DFT results

Q: What does r²SCAN+U give for PuTaO6 in C2/m?
A: The nearest neighbours (Ta–O) is 1.97 Å and the nearest neighbours (Pu–O) is 1.99 Å.